Calculated properties

Calculations on Ir2Ni4In2BC (I4/mmm) with PBEsol+SOC yield a DOS near E_F (about ±0.2 eV) of 0.559 states/eV per atom.
With HSE, we obtain for InGa4N2As3 (R3m) a DOS near E_F (about ±0.2 eV) of 0.054 states/eV per atom.
Calculations on BC3Zr3 (P4/mmm, #123) with r²SCAN yield a DOS near E_F (about ±0.2 eV) of 0.204 states/eV per atom.
With MS-B86bl, we obtain for Sn2Ge5Pb (R3m) a DOS near E_F (about ±0.2 eV) of 0.133 states/eV per atom.
With r²SCAN, we obtain for Au2MgSc (Fm-3m, #225) a DOS near E_F (about ±0.2 eV) of 0.480 states/eV per atom, an average v_F of 7.890 10⁵ m/s, a directionally averaged bare plasma frequency of 6.721 eV and a direction-averaged ρλ of 9.272 10⁻¹⁶ Ω m².
With r2SCAN+rVV10, we obtain for CaNbP (P4/nmm) (on the lattice of CaZrP) a DOS near E_F (about ±0.2 eV) of 0.839 states/eV per atom.
Calculations on B11 AuTi (P4/nmm, #129) (+2.25% [110]/[001] shear strain) with DFT-LDA yield a DOS near E_F (about ±0.2 eV) of 0.512 states/eV per atom, an average v_F of 4.231 10⁵ m/s, a ΔE vs. the undeformed cell of 2.682 meV atom⁻¹ and a σ_shear of 2.355 GPa.
Calculations on 1T-SiTe2 (uniaxially strained by +2% along [11-20]) with DFT-LDA yield a DOS near E_F (about ±0.2 eV) of 0.464 states/eV per atom, an average v_F of 5.576 10⁵ m/s, a ΔE vs. the undeformed cell of 1.225 meV atom⁻¹ and a uniaxial tensile stress (negative in compression) of 0.688 GPa.